r2SCAN+rVV10 predicts that triclinic CdIn₂Te₂Se₂ (P1, no. 1) has a number of electrons in occupied 4d states per Cd atom of 10, a centroid of the occupied Cd 4d PDOS (E_VBM = 0) of -8.20 eV, a number of electrons in occupied 5s states per In atom of 1.1, a centroid of the occupied In 5s PDOS (E_VBM = 0) of -5.85 eV, a number of electrons in occupied 5p states per In atom of 1.7 and a number of electrons in occupied 5s states per Te atom of 1.8.
r2SCAN predicts that B2 PrCd has a number of electrons in occupied 5d states per Pr atom of 2.6, an occupied Pr 5d band centre relative to EF of -1.36 eV, a number of electrons in occupied 4d states per Cd atom of 9.9 and an occupied Cd 4d band centre relative to EF of -8.92 eV.
r2SCAN gives orthorhombic ZrCuZn (Immm, no. 71) a number of electrons in occupied 4d states per Zr atom of 3.5, an occupied Zr 4d band centre relative to EF of -2.10 eV, a number of electrons in occupied 3d states per Cu atom of 9.7, an occupied Cu 3d band centre relative to EF of -3.32 eV, a number of electrons in occupied 3d states per Zn atom of 9.9 and an occupied Zn 3d band centre relative to EF of -7.46 eV.
r2SCAN predicts that monoclinic Ca₁₃Ga₁₄ (C2/m, no. 12) has a number of electrons in occupied 4s states per Ga atom of 1.3, an occupied Ga 4s band centre relative to EF of -6.00 eV, a number of electrons in occupied 4p states per Ga atom of 2.8 and an occupied Ga 4p band centre relative to EF of -2.02 eV.
r2SCAN+rVV10 predicts that triclinic Fr₃Te₂Se₂ (P-1, no. 2) has a number of electrons in occupied 5s states per Te atom of 1.9, an occupied Te 5s band centre relative to EF of -10.63 eV, a number of electrons in occupied 5p states per Te atom of 4.5, an occupied Te 5p band centre relative to EF of -1.99 eV, a number of electrons in occupied 4p states per Se atom of 4.7 and an occupied Se 4p band centre relative to EF of -1.88 eV.
r2SCAN predicts that Co4BP3 (Pm) has a number of electrons in occupied 3d states per Co atom of 7.9, an occupied Co 3d band centre relative to EF of -2.54 eV, a number of electrons in occupied 2p states per B atom of 2.5, an occupied B 2p band centre relative to EF of -3.97 eV, a number of electrons in occupied 3p states per P atom of 3.5 and an occupied P 3p band centre relative to EF of -5.54 eV.
r2SCAN predicts that monoclinic Au₂In₂Ga (P2₁/m, no. 11) has a number of electrons in occupied 5d states per Au atom of 9.6, an occupied Au 5d band centre relative to EF of -5.08 eV, a number of electrons in occupied 5s states per In atom of 1.2, an occupied In 5s band centre relative to EF of -5.59 eV, a number of electrons in occupied 5p states per In atom of 2.0 and an occupied In 5p band centre relative to EF of -3.66 eV.
r2SCAN+U+rVV10 gives monoclinic CuSeO₃ (P2₁/m, no. 11) a number of electrons in occupied 3d states per Cu atom of 9.2, a centroid of the occupied Cu 3d PDOS (E_VBM = 0) of -3.56 eV, a number of electrons in occupied 4p states per Se atom of 2.1, a centroid of the occupied Se 4p PDOS (E_VBM = 0) of -5.01 eV, a number of electrons in occupied 2p states per O atom of 4.9 and a centroid of the occupied O 2p PDOS (E_VBM = 0) of -3.21 eV.
r2SCAN predicts that orthorhombic La₇In₃N₂ (Cmmm, no. 65) has a number of electrons in occupied 5p states per In atom of 2.1, an occupied In 5p band centre relative to EF of -1.32 eV, a number of electrons in occupied 2p states per N atom of 3.9 and an occupied N 2p band centre relative to EF of -3.16 eV.
r2SCAN predicts that monoclinic CsRb₃Cd₂Pb₂ (Pm, no. 6) has a number of electrons in occupied 5p states per Cs atom of 6.0, a centroid of the occupied Cs 5p PDOS (E_VBM = 0) of -10.12 eV, a number of electrons in occupied 4p states per Rb atom of 6.0, a centroid of the occupied Rb 4p PDOS (E_VBM = 0) of -12.76 eV, a number of electrons in occupied 4d states per Cd atom of 10 and a centroid of the occupied Cd 4d PDOS (E_VBM = 0) of -8.85 eV.
r2SCAN gives Sr3Au3Ge2 (Cmcm) a number of electrons in occupied 5d states per Au atom of 9.7, an occupied Au 5d band centre relative to EF of -4.74 eV, a number of electrons in occupied 4s states per Ge atom of 1.7, an occupied Ge 4s band centre relative to EF of -8.29 eV, a number of electrons in occupied 4p states per Ge atom of 3.7 and an occupied Ge 4p band centre relative to EF of -2.24 eV.
r2SCAN predicts that tetragonal SrEu₂Ti₂O₇ (I4/mmm, no. 139) has a number of electrons in occupied 2p states per O atom of 5.0 and a centroid of the occupied O 2p PDOS (E_VBM = 0) of -4.95 eV.